4H-SiC (P63mc), Sc on Si's site next to interstitial F, 4H polytype, charge 0, C1 symmetry, local vibrational mode: the only one, mainly a stretch of C-F | HSE06 at r2SCAN's lattice | harmonic wavenumber ν̃ 1087 cm^-1
ordered In₀.₅Al₀.₅P (P4̄m2), Re incorporated on the In sublattice, under the most favourable growth conditions for the dopant, Δμ_Re = -0.13 eV and Δμ_In = -0.1 eV relative to the elemental phases | r2SCAN with HSE06 band edges (remark: not checked against measurements) | defect formation energy of the +3 charge state for E_F at the valence band edge 2.07 eV | defect formation energy of the +2 charge state for E_F at the valence band edge 1.54 eV | defect formation energy of the +1 charge state for E_F at the valence band edge 1.81 eV | defect formation energy of the 0 charge state for E_F at the valence band edge 2.65 eV | defect formation energy of the -1 charge state for E_F at the valence band edge 4.58 eV | defect formation energy of the -2 charge state for E_F at the valence band edge 7.11 eV
wurtzite AlN (P63mc), Re on Al's site, charge -1, spin 5/2, about C3v symmetry, nucleus: N with 4 Al at 1.89 to 1.90 Å, 3.26 Å from the atom with the most spin | r2SCAN on HSE06 geometries (remark: in a test radical the isotropic part was over 25% off the all-electron value) | ¹⁴N isotropic hyperfine coupling constant 1.74 MHz | ¹⁴N anisotropic hyperfine constant b (A∥ = a + 2b) 0.28 MHz
amorphous Na2Si2O5, one Ar atom, at one cell's bottleneck, in a ring of 3 Na, 3 Si and 6 O atoms, centred 1.04 Å from the nearest atom of the undisturbed glass, closest contact Ar to Na 2.58 Å | transition-state theory on r2SCAN+rVV10 (remark: not checked against measurements; a learned potential made the glass; bonds of the glass change; uncertain by an order of magnitude or more; a real film may be far more permeable) | log10 P at 25 °C for that cell (dilute-gas permeability P in mol/(m·s·Pa)) -44.0 | log10 P at 200 °C for that cell (dilute-gas permeability P in mol/(m·s·Pa)) -33.0 | log10 P at 400 °C for that cell (dilute-gas permeability P in mol/(m·s·Pa)) -27.4